Computed values

free-standing slab model of the (101) surface of polar orthorhombic Pmn2_1 HfO₂ containing 6 cation layers, hkl for a 3.4 × 5.1 × 3.8 Å cell, adsorbate-free, P+ and P− faces assigned as cut by HSE06 on r²SCAN+rVV10 geometries (remark: not checked against measurements; the film left that phase as it relaxed, and what it became depends on the search) => excess energy per surface area (mean of both faces, relative to the crystal) 1.104 J/m², energy relative to the bulk monoclinic (P21/c) phase 435.6 meV per cation, vacuum level at the polarization's positive face minus that at its negative face 0.00 eV
free-standing (011) slab of polar orthorhombic (Pca21) ZrO₂ with 8 cation layers, in-plane lattice biaxially strained by +3%, c is the polar axis, negative face decorated with H⁺ and positive face with OH⁻, each at 1 per 40 Å² by r²SCAN+rVV10 (remark: not checked against measurements; includes the effect of the field from its faces' net charge) => excess energy per surface area (mean of both faces, relative to the equally strained crystal and free H2O at 0 K) 1.355 J/m², energy relative to the bulk monoclinic (P21/c) phase without strain and free H2O at 0 K 520.7 meV per cation
a free-standing (011) film of 3 cation layers cut from antipolar orthorhombic (Pbca) Hf0.5Zr0.5O2, indexed on a 10.0 × 5.2 × 5.1 Å cell, Hf and Zr in alternate planes, bare by PBEsol on r²SCAN+rVV10 geometries (remark: not checked against measurements; the film left that phase as it relaxed, and what it became depends on the search) => excess energy per surface area (mean of both faces, relative to the crystal) 1.397 J/m², energy relative to the bulk monoclinic (P21/c) phase 1101.6 meV per cation, magnitude of the difference between its faces' vacuum levels 0.58 eV